DFT results

Task: estimate the optB86b-vdW result for a (100) slab of Pb6MgS7 (C2/m) (12.9-Å-thick slab).
Answer: electron affinity 3.38 eV

Q: What does HSE12s give for a (11-20) slab of Zn2Ca2SrSi2 (R-3m) (4.2-Å-thick slab)?
A: The DOS near EF (about ±0.2 eV) is 0.654 states/eV per atom.

Task: estimate the GGA-PBEsol result for a (11-20) slab of InZr6C (R-3) (8.5-Å-thick slab).
Answer: electron work function 3.48 eV

Q: What does HSE give for KNbO3 (Amm2)?
A: The calculated maximum bandgap in the neighbourhood of the Fermi energy is 3.422 eV and the calculated gap between the highest occupied and lowest unoccupied levels is 3.422 eV.

Task: estimate the DFT-LDA result for ZnCd3Se8 (R-3).
Answer: average electron effective mass 0.25 m_0

Task: estimate the GGA-PBEsol result for the (11-20) surface of Gd2CCl (R-3m) (5.5 Å film).
Answer: mean NN distance 2.466 Å, geometric slab thickness excluding atomic radii 3.789 Å and shortest interatomic distance d_min 2.292 Å

Q: What does HSE give for a (110) slab of SnAgSb (F-43m) (7.1-Å-thick slab)?
A: The electron affinity is 4.19 eV.

Q: What does GGA-PBEsol give for a substitutional strontium impurity at the lanthanum site (Sr(La)) in In3CuPt2La3 (P31m) (on 1 of 9 sublattice sites)?
A: The DOS near EF (about ±0.4 eV) is 0.577 states/eV per atom.

Q: What does SCAN give for a (110) slab of β-cristobalite-type GeO2 (I-42d) (7.2-Å-thick slab)?
A: The E_vac − E_VBM is 8.44 eV.

Task: estimate the GGA-PBEsol result for a (010) slab of Ga5Co6Hf (Cmmm) (6.1-Å-thick slab).
Answer: calculated band gap 0.00 eV

Task: estimate the HSE result for a neutral tellurium antisite on the gold site in AuK5O2Te (P4/mmm, No. 123) (36-atom cell).
Answer: calculated maximum bandgap in the neighbourhood of the Fermi energy 2.146 eV, calculated gap between the highest occupied and lowest unoccupied levels 0.000 eV, M_tot per cell 1 μ_B and largest on-site spin moment 0.237 μ_B

Q: What does MACE-MPA-0 (machine-learned potential) give for LaNi2SbN (Cmcm)?
A: The bulk modulus B0 is 94 GPa.

Task: estimate the r2SCAN+D4 result for a (110) slab of Rb2TeO2F4 (C2/m) (20.7-Å-thick slab).
Answer: electron affinity 2.02 eV

Task: estimate the r2SCAN+SOC result for AgCuPd2La2Ca2 (Cm).
Answer: DOS near EF (about ±0.4 eV) 0.653 states/eV per atom and E_mix (ref. CaLaPdCu and CaLaPdAg, both Amm2) 3.159 meV/atom

Q: What does GGA-PBEsol give for a substitutional tin impurity at the aluminum site (Sn(Al)) (site 2 of 2) in ordered In0.5Ga0.125Al0.375P (Cm) (on 1 of 6 sublattice sites)?
A: The substitution energy is 1.90 eV.

Task: estimate the r²SCAN result for a slab model of the (100) surface of ordered In0.25Ga0.75 (~8 Å slab cut parallel to {110} of the tetragonal parent structure, with Pd occupying the outermost Ga sites).
Answer: electron work function 4.00 eV